Simulation summary

formula & space group & system & functional & nearest-neighbor distance averaged over all atoms [angstrom] & extent of the slab's atomic coordinates along the surface normal [angstrom] & shortest interatomic contact [angstrom] \\
\hline
Nb2Au & P4/nmm & (100) surface, 6.7 Å film & DFT-r2SCAN & 2.702 & 5.119 & 2.615 \\